First-principles data

With r2SCAN, we obtain for AlCaSiN₃ in Pc a ΔEf of -1.5 eV/atom.